First-principles data

formula & space group & system & theory & remark & result \\
\hline
ordered CaSn$_{0.75}$Ge$_{0.25}$N$_{2}$ & #166 & neutral Vac$_\text{N}$ (next to 3 Ca and 3 Sn), supercell size: 32 atoms & r²SCAN & doubtful & net magnetic moment of the simulation cell (spin only) 0.156 Bohr magnetons; highest spin moment of any atom 0.010 Bohr magnetons \\
Y2TeS & P63/mmc & (11-20) surface, 6.0 Å film & LDA & - & workfunction 3.4 eV \\
CaLaPd$_{2}$As$_{2}$ & #164 & - & r²SCAN & - & a-axis length 4.311 angstrom; unit cell dimension c 8.160 angstrom \\
Sc$_{3}$Hf$_{2}$ZrN$_{6}$ & #12 & (010) facet, 9.5 Å slab & r²SCAN+SOC & doubtful: the k-mesh, or the interpolation on it, may be too coarse & workfunction 2.8 eV \\
RbSnCl2I & P21/m & (001) surface, 8.2 Å film & r²SCAN+D3(BJ)-ATM & doubtful: the cell's symmetry or starting geometry may have kept it from a lower structure & calculated E$_{g}$ 2.6 eV \\
Ge7C & Pmm2 & Mn substituting for Ge (site 1 of 5), 1 in 56 & r²SCAN & - & D(E) averaged from about 0.4 eV below to about 0.4 eV above E$_{F}$ 0.083 states/eV per atom; spin polarisation in the vicinity of the Fermi level 22.04 %; net magnetic moment of the simulation cell (spin only) 3.364 Bohr magnetons; highest spin moment of any atom 3.692 Bohr magnetons \\
Pd$_{7}$InGe$_{2}$ & #139 & (100) facet, 4.0 Å slab & HSE06 & - & calculated E$_{g}$ 0.0 eV \\
AlB2-type gadolinium diboride & - & - & r²SCAN & - & magnetic moment 2.5 μB/atom \\
Zr4CO & Pnc2 & neutral Zr vacancy (next to 1 C and 2 O), 24-atom cell & r²SCAN+SOC & - & D(E) averaged from about 0.4 eV below to about 0.4 eV above E$_{F}$ 0.671 states/eV per atom \\
Fe$_{6}$Co$_{4}$PdNi & #99 & Mn$_\text{Fe}$ (site 6 of 6), 16.7% Mn-doped & PBEsol & - & a-axis length 2.780 angstrom; unit cell dimension c 17.79 angstrom; mean dopant-site bond length (CN = 14) 2.604 angstrom; change in average atomic volume 0.766 % \\
PbClI & P3m1 & sheet, 1 layer & MS0 & doubtful & CBM depth below vacuum 3.6 eV \\
silver sulfite & #14 & (001) facet, 14.1 Å slab & r²SCAN & - & CBM depth below vacuum 3.5 eV \\
TiNbMnRu & P4mm & (110) surface, 15.0 Å film & HSE06 & - & D(E) averaged from about 0.2 eV below to about 0.2 eV above E$_{F}$ 0.351 states/eV per atom \\
ordered Ba$_{1.5}$Ca$_{0.5}$PdO$_{3}$ & #5 & - & r²SCAN & - & enthalpy of formation -2.2 eV/atom \\
In$_{6}$GaSb$_{7}$ & #1 & neutral Vac$_\text{In}$ (site 4 of 6), supercell size: 28 atoms, reference: pure elements & PBEsol & - & energy of formation 2.2 eV \\
WSe$_{6}$ICl$_{6}$ & #2 & P$_\text{Se}$ (site 3 of 3), substitution level 1/12 & r²SCAN+D3(BJ) & - & D(E) averaged from about 0.4 eV below to about 0.4 eV above E$_{F}$ 0.532 states/eV per atom \\
WNiAl & #65 & (010) facet, 14.7 Å slab & SOGGA & - & D(E) averaged from about 0.2 eV below to about 0.2 eV above E$_{F}$ 0.927 states/eV per atom \\
CaV4O10 & Pm & Cr substituting for V (site 2 of 4), 1 in 8 & HSE06 & - & D(E) averaged from about 0.4 eV below to about 0.4 eV above E$_{F}$ 0.026 states/eV per atom; spin polarisation in the vicinity of the Fermi level 39.14 %; net magnetic moment of the simulation cell (spin only) 1 Bohr magnetons; highest spin moment of any atom 0.906 Bohr magnetons \\
Ba3LaAg4 & P4/mmm & (110) surface, 5.6 Å film & r²SCAN & - & average nearest-neighbour interatomic distance 3.148 angstrom; z$_{max}$ − z$_{min}$ of the slab's atomic positions 3.288 angstrom; shortest interatomic contact 2.970 angstrom \\
ordered Ge$_{0.5}$Si$_{6.5}$C & #8 & Ga$_\text{Si}$ (site 1 of 10), substitution level 1/26 & r²SCAN+SOC & - & D(E) averaged from about 0.4 eV below to about 0.4 eV above E$_{F}$ 0.121 states/eV per atom \\
L10 TaIr & - & - & PET-OMat-S (machine-learned potential) & without LO-TO splitting & highest optical phonon frequency at Γ 166 cm-1 \\
CuAsTe$_{3}$ & #4 & Bi$_\text{As}$, substitution level 1/8 & r²SCAN & - & energy of substitution -0.7 eV \\
TaAu & - & (101) thin film, thickness ≈ 12 Å, indexed as {111} in the underlying cubic cell, V substituted for the outermost Ta & HISS & doubtful: the result may owe much to the strain of another method's geometry & workfunction 4.1 eV \\
MoReS$_{3}$Se & #10 & 2D slab, 1-layer & v2-sregTM & - & D(E) averaged from about 0.2 eV below to about 0.2 eV above E$_{F}$ 0.526 states/eV per atom \\